formula	case	functional	remark	Δμ_spin of the ferromagnetic slab (coated − uncoated) [μB per molecule]
clean Co(0001)	ordered monolayer of the sulfonic acid C10H5F17O3S (R-SO3H → RSO3* + ½ H2, R = 1H,1H,2H,2H-perfluorodecyl), coverage 3.81 molecules nm⁻², 2 per surface cell	BEEF-vdW on rev-vdW-DF2 geometries	not checked against measurements; uncertain by about 0.2 μB	-0.1
clean Ni(111)	ordered monolayer of the phosphonic acid C7H9O3P (R-PO(OH)2 → RPO3H* + ½ H2, R = benzyl), coverage 3.85 molecules nm⁻², 2 per surface cell	BEEF-vdW on rev-vdW-DF2 geometries	not checked against measurements; uncertain by about 0.2 μB	0.2